formula & symmetry & system & method & result & measured \\
\hline
SrNi3O6 & P2/m & - & DFT-r2SCAN & energy by which FM order is favored over the best competing order -7 meV per magnetic atom & - \\
uranium trioxide (UO$_3$) & P6/mmm, #191 & - & r2SCAN+U & computed VBM–CBM gap 0.75 eV & UO3 (phase not stated): band gap 2.3 eV \\
thallium(I) iodate (TlIO$_3$) & R3m, #160 & - & G0W0 with spin-orbit coupling & computed VBM–CBM gap 4.15 eV & - \\
KH$_4$F$_5$ & P422, #89 & - & G0W0 from r2SCAN & computed E$_g$,dir − E$_g$ (G0W0, no excitonic effects) 0.15 eV & - \\
CeNiGa$_2$ & Cmmm, #65 & - & DFT-r2SCAN & enthalpy of formation -0.64 eV per atom & - \\
SrOs$_2$As$_2$ & I4/mmm, #139 & no spin & DFT-r2SCAN & shear modulus G 34 GPa; elastic modulus 92 GPa & - \\
(01$\bar{1}$2)-oriented Ni$_{12}$Fe$_{11}$TiO$_{32}$ surface & R$\bar{3}$m, #166 & - & learned potential, on a structure that it relaxed and DFT didn't & ΔE_O* (MLFF energy and relaxation, not DFT-relaxed) 2.22 eV; OH adsorption energy E$_{ads}$ by machine-learned force field (MLFF-optimised geometry, not re-optimised with DFT) 0.09 eV; OOH adsorption energy E$_{ads}$ by machine-learned force field (MLFF-optimised geometry, not re-optimised with DFT) 3.43 eV & - \\
KCrSe$_2$ & R$\bar{3}$m, #166 & - & r2SCAN+rVV10 & conduction band edge spin splitting 0.65 eV & - \\
Rb$_2$CaCdBr$_6$ & Fm$\bar{3}$m, #225 & - & DFT-HSE06 & computed VBM–CBM gap 4.27 eV & - \\
Li$_5$CdSnSb & R3m, #160 & - & r2SCAN+rVV10 & computed VBM–CBM gap 0.06 eV & - \\
Nd2CuO4-type La$_2$PdO$_4$ & - & no spin & DFT-PBE & enthalpy of formation -2.56 eV per atom & - \\
ZrFe3CoP2 & Pmn21 & - & DFT-r2SCAN & enthalpy of formation -0.66 eV per atom & - \\